First-principles data

## cubic ordered BaZr0.5Ti0.5O3 (Fm-3m)
PBE results
min. optical phonon freq. at Γ (imag. as negative): 70.76 1/cm
average high-frequency dielectric constant: 5.656

## hexagonal ordered InTe0.5Se0.5 (P63mc)
r²SCAN+D3(BJ) results
min. optical phonon freq. at Γ (imag. as negative): 16.15 1/cm

## hexagonal TiCu (P63/mmc)
rVV10 results
min. optical phonon freq. at Γ (imag. as negative): 122.3 1/cm

## CdI2-type magnesium bromide (P-3m1)
PET-MAD-S 1.6+D3(BJ) (machine-learned potential) results
min. optical phonon freq. at Γ (imag. as negative): 98.46 1/cm

## sphalerite-type cadmium telluride, +0.75% biaxial strain in the (001) plane
LDA results
min. optical phonon freq. at Γ (imag. as negative): 149.0 1/cm

## Co2GaAl (P4/mmm), +2% biaxial strain in the (110) plane
PBE results
min. optical phonon freq. at Γ (imag. as negative): 159.2 1/cm

## Hf3Ti2NbN6 (Amm2)
PET-MAD-S 1.6 (machine-learned potential) results
min. optical phonon freq. at Γ (imag. as negative): 92.93 1/cm

## rhombohedral ScIn2GaO6 (R3)
LDA results
min. optical phonon freq. at Γ (imag. as negative): 140.9 1/cm

## wurtzite aluminum nitride (P63mc), +2.4% biaxial strain in the (11-20) plane
rSCAN results
min. optical phonon freq. at Γ (imag. as negative): 243.4 1/cm

## SbSBr (Pnma), +2.25% biaxial strain in the (001) plane, other dimensions held
PBE+D3(BJ) results
min. optical phonon freq. at Γ (imag. as negative): 22.05 1/cm
average high-frequency dielectric constant: 8.232
polarization-averaged long-wavelength refractive index: 2.869

## tetragonal SrPd2As2 (I4/mmm), at 4 GPa
r²SCAN results
min. optical phonon freq. at Γ (imag. as negative): 46.86 1/cm

## zinc-blende GaN (F-43m), +2.4% uniaxial strain along [001]
GFN1-xTB (tight binding) results
min. optical phonon freq. at Γ (imag. as negative): 402.7 1/cm